| Formula | System | Theory | Remark | Result |
|---|---|---|---|---|
| reaction Cu(Me-amd)* → Cu* + Me-amd* on Al-terminated θ-CuAl2(001) precovered with 15.7 Al per nm² | 1.46 nm² cell, Me-amd: N,N'-dimethylacetamidinate | r²SCAN+rVV10//rev-vdW-DF2 | the same calculation in rev-vdW-DF2 missed its lab check on clean surfaces' barriers; the clean surface was searched harder than the layer; the clean surface's value is doubtful | E_TS(covered) − E_TS(clean), both relative to the gas phase -0.44 eV |
| amorphous In-Ga mixed oxide with a molar In-to-Ga ratio of 1:2 | O atom (bonded to 4 In; 3.52 Å from the defect) at an O vacancy (charge +2; the missing O was bonded to 1 In and 2 Ga; nearest metals Ga at 2.1 Å, Ga at 2.4 Å, Ga at 2.8 Å, In at 3.2 Å and Ga at 3.4 Å) | HSE06 on r²SCAN geometries | such values missed their lab check; a learned potential made the glass; includes a lasting rearrangement of the glass | ¹⁷O QCC (C_Q) 2.43 MHz |
| chlorine substituting for oxygen in amorphous gallium zinc oxide with Ga:Zn = 1:1 | O site originally coordinated by two Ga at 1.86 and 1.87 Å and one Zn at 1.93 Å | DD-PBE0 | a learned potential made the glass; not checked against measurements; one site in one model | reaction energy for filling the oxygen vacancy with ½Cl₂ (charge state 0 → +1, Fermi level at the CBM, negative if favorable) -0.88 eV; reaction energy for filling the oxygen vacancy with ½Cl₂ (charge state +2 → +1, Fermi level at the CBM, negative if favorable) -3.17 eV |
| amorphous phase of In-Ga-Zn-O with 2:3:1 cation stoichiometry | In atom (neighbours O at 2.13, 2.14, 2.14, 2.21 and 2.21 Å; H at 1.92 Å; nearest metal Ga at 3.17 Å; 1.92 Å from the defect) at interstitial H (charge -1; as H on metal; nearest metals In at 1.9 Å, In at 1.9 Å, In at 2.8 Å, Ga at 3.0 Å and Ga at 3.1 Å) | DFT-r2SCAN | such values missed their lab check, which had only other elements; a learned potential made the glass; usually not the lowest form at this charge; includes a lasting rearrangement of the glass | C_Q(¹¹⁵In) 127 MHz; η_Q 0.44 |
| otherwise clean Si0.5Ge0.5(001)-2×1, strained to the lattice of Si (−2.0%) | reaction SiH2CH3* → SiH2* + CH3* (decomposition of an adsorbed fragment; the group's CH3 moves to a surface Si atom that is two bonds from its site, and its Si atom bonds to a surface Ge atom that is two bonds from its site) at the two atoms of one dimer (Si-SiH2CH3 and Si-H), 2.36 nm² cell | rev-vdW-DF2//r²SCAN+rVV10 | r2SCAN+rVV10 missed its lab check on barriers; a lower path may exist; a state with two lone dangling bonds may have a lower, spin-polarized form; may be too high, as neighbouring dimers tilt alike at a saddle; one random arrangement of the alloy; the reference surface relaxed to a lower form | activation energy E_a 1.22 eV; barrier for the reverse reaction 0.96 eV |
| amorphous In-Ga mixed oxide with a molar In-to-Ga ratio of 2:1 | In atom (bonded to 5 O; 3.60 Å from the defect) at interstitial H (charge -1; as H on metal; nearest metals Ga at 1.6 Å, In at 2.1 Å, In at 2.6 Å, In at 3.2 Å and In at 3.5 Å) | LAK on r²SCAN geometries | such values missed their lab check, which had only other elements; a learned potential made the glass; usually not the lowest form at this charge | C_Q(¹¹⁵In) 302 MHz |
| fluorine substituting for oxygen in amorphous InGaZnO₄ with a low density of 5.24 g/cm³ | O site, original bond lengths 2.00 Å (Zn), 2.04 Å (In), 2.05 Å (In) | DFT-r2SCAN | a learned potential made the glass; not checked against measurements; one site in one model | Fermi level, counted upwards from the conduction band minimum, at which the ion takes two electrons and parts into a neutral O vacancy and a distant ion (charge +1) 0.58 eV |
| Si(100)-(2×1), with one OH and one H on each dimer, and every OH on the same side of the row | band of the Si-H stretch of SiH bonded to three Si (2 modes per cell) at the reacting site before the step O-H* + O-MoO2Cl* → (O)2MoO2* + HCl (earlier: MoO2Cl2 binds at O-H and loses Cl as HCl), 1.2 nm² cell | DFT-PBEsol | not checked against measurements; another conformer than in r2SCAN+rVV10; rough, from few k-points | per-cell infrared absorption intensity summed over x and y in the surface plane 31 km/mol |
| amorphous phase of In-Ga-Zn-O with 2:1:2 cation stoichiometry | O atom (bonded to 2 In and 1 Zn; 3.41 Å from the defect) at interstitial H (charge -1; as a hydroxyl; nearest metals Zn at 2.5 Å, In at 2.8 Å, In at 3.0 Å, In at 3.1 Å and Zn at 3.2 Å) | DFT-r2SCAN | not checked against measurements; a learned potential made the glass; metals trap two of the electrons, and in HSE06 such forms are almost never as stable as charge +1; without the cell's charged background, about 0.2 eV higher per unit of positive charge; with the core hole its sign may differ | O 1s XPS binding energy shift (initial-state approximation) referenced to the mean of all O sites in the defect-free film -0.17 eV; O 1s binding energy shift in the initial-state approximation, relative to the same atom without the defect -0.15 eV |
| w-aluminum nitride | Y_{Al}-Ti_{Al}, charge 0, spin 1/2, about Cs symmetry, nucleus: Al with 4 N at 1.84 to 1.91 Å, 3.22 Å from the atom with the most spin, mean of 2 alike | DD-PBE0 on HSE06 geometries | - | ²⁷Al C_Q 3.60 MHz; local spin population from Voronoi analysis 0.004 electrons |
| corundum (aluminum oxide) | F_{O}-Cl_{O}, charge +1, spin 1/2, about C1 symmetry, nucleus: F with 2 Al at 1.77 to 1.81 Å, part of the defect, 2.51 Å from the atom with the most spin | r²SCAN on HSE06 geometries | this charge is never the stable one | local spin population from Voronoi analysis 0.146 electrons |
| ligand substitution in aqueous medium according to [Cu(H₂O)₄]⁺ + C₉H₆NO⁻ → [Cu(C₉H₆NO)(H₂O)] + 3 H₂O | ligand, in any protonation state: 8-hydroxyquinolinate | PBE0-D3(BJ)/SMD//B3LYP-D4 with 12 explicit outer waters | the same calculation in ωB97M-V/SMD missed its lab check; the method's mean absolute error on like measurements is 3.3 log units | log stability constant (log₁₀ K) at 25 °C 9.3 |